{"formula": "tetragonal CsAgMnSe₂", "sg": "I4̄m2", "xc": "HSE06", "theoretical smallest valence-to-conduction band separation at the same k-point [eV]": 2.49}
{"formula": "monoclinic Na₅PuO₆", "sg": "C2/m", "xc": "r²SCAN", "valence band edge splitting ΔEv between spin channels [eV]": 0.13, "opposite-spin conduction band edge above the CBM [eV]": 0.16}
{"formula": "monoclinic Ca₄FeGa₃O₁₀", "sg": "P2₁/c", "xc": "r2SCAN+U", "density-of-states mass of conduction electrons [mₑ]": 18, "effective conduction band density of states (300 K) [cm⁻³]": 2e+21, "splitting between the lowest CB and the next like-spin CB [eV]": 0.00, "mh* [mₑ]": 9.5, "hole DOS effective mass [mₑ]": 11, "300 K effective density of valence-band states NV [cm⁻³]": 9e+20}
{"formula": "tetragonal CuMnFeO₄", "sg": "P4₁22", "xc": "r2SCAN+U", "conduction-band effective mass [mₑ]": 2.00}
{"formula": "monoclinic ScNpBr₆", "sg": "C2/m", "xc": "r2SCAN+rVV10 shifted to the HSE06 gap", "direct absorption onset at α = 1 μm⁻¹ [eV]": 2.93, "theoretical excess of the optical onset over the energy gap [eV]": 0.19, "direct absorption onset at α = 10 μm⁻¹ [eV]": 3.08, "589 nm absorption coefficient due to k-conserving transitions [per μm]": 0.00, "ideal solar cell efficiency for a 0.5 μm thick absorber with direct absorption only [%]": 5.1}
{"formula": "rhombohedral Y₈AuAs₃Te₄", "sg": "R3̄m", "xc": "r2SCAN+rVV10", "Bader volume averaged over Y sites [Å^3]": 16.3, "Bader volume averaged over Au sites [Å^3]": 37.1, "Bader volume averaged over As sites [Å^3]": 34.3, "Bader volume averaged over Te sites [Å^3]": 40.2}
{"formula": "trigonal ScMg₂Au₃", "sg": "P3̄m1", "xc": "r²SCAN", "shear modulus [GPa]": 35.3, "Young's modulus (Y) [GPa]": 94.7, "Poisson's ratio (μ)": 0.34, "crystallographic density Dx [g/cm³]": 10.4, "K [GPa]": 99.5, "universal anisotropy index A^U": 1.1}
{"formula": "monoclinic C₇H₄Cl₄FGaO", "sg": "P2₁/m", "xc": "r2SCAN+rVV10", "2p-projected electron count per F site in the occupied bands": 5.3, "DOS-weighted average of E − E_VBM over occupied F 2p states [eV]": -5.26}
{"formula": "orthorhombic BaHfSe₃", "sg": "C222₁", "xc": "r2SCAN+rVV10", "electric field gradient Vzz at Ba [×10²¹ V/m²]": 5.29, "quadrupole asymmetry parameter for barium": 0.00, "absolute value of the nuclear quadrupole coupling constant of barium [MHz]": 30.2, "highest ν_NQR(Ba) [MHz]": 15.1, "electric field gradient Vzz at Hf [×10²¹ V/m²]": -13.2, "quadrupole asymmetry parameter for hafnium": 0.03}
{"formula": "monoclinic Pd₈Si₂Bi", "sg": "C2/m", "xc": "r²SCAN", "electric field gradient Vzz at Si [×10²¹ V/m²]": -0.88, "quadrupole asymmetry parameter for silicon": 0.26, "electric field gradient Vzz at Bi [×10²¹ V/m²]": -32.7, "quadrupole asymmetry parameter for bismuth": 0.45, "absolute value of the nuclear quadrupole coupling constant of bismuth [MHz]": 334, "highest ν_NQR(Bi) [MHz]": 54.7}
{"formula": "AgZn2MnS4", "sg": "I-42m", "xc": "r²SCAN", "lightness (L*)": 43, "a* value": -1, "colour coordinate b*": -14, "CIELAB chroma C*": 14}
{"formula": "orthorhombic Rb₂Pt₃NpS₆", "sg": "Fmmm", "xc": "r2SCAN+rVV10", "formation energy from the elements [eV/atom]": -1.15}
{"formula": "tetragonal ScTi₂Rh₃", "sg": "P4/mmm", "xc": "r²SCAN", "first-neighbor distance r(Ti–Rh) [Å]": 2.62, "first-neighbor distance r(Sc–Rh) [Å]": 2.86}
{"formula": "tetragonal MnPt₆Sn", "sg": "P4/mmm", "xc": "r²SCAN", "magnitude of the Mn spin magnetic moment with spin-orbit coupling [Bohr magnetons]": 4.13, "total ms (with SOC) [μB per formula unit]": 4.99}
{"formula": "trigonal Rb₃Ag₂CrCl₉", "sg": "P3̄m1", "xc": "r2SCAN+U+rVV10", "atomic volume [Å³ per atom]": 25.5}
{"formula": "monoclinic Zr₃NbMn₈", "sg": "Cm", "xc": "r²SCAN", "average Bader charge of Zr [e]": 1.22, "average Bader charge of Nb [e]": 0.41, "average Bader charge of Mn [e]": -0.51}